Computed values

| Formula | Symmetry | Case | Functional | Remark | Result |
|---|---|---|---|---|---|
| BiRu2Sc | - | (110) film, roughly 9 angstroms thick | HSE06 hybrid DFT | doubtful | DOS within ~0.2 eV of EF 0.282 states/eV per atom |
| Rh5ZrSc4 | P4/mmm | - | BEEF-vdW | doubtful | DOS within ~0.2 eV of EF 0.511 states/eV per atom |
| (100) NpAsTe surface | P4/nmm | 6.1-Å-thick slab | GGA-PBEsol | - | DOS within ~0.2 eV of EF 2.801 states/eV per atom; degree of spin polarisation around EF 91.87 % |
| WTi2 | I4/mmm | - | GGA-PBEsol | - | DOS within ~0.2 eV of EF 1.697 states/eV per atom; mean carrier speed at the Fermi energy 2.742 10⁵ m/s |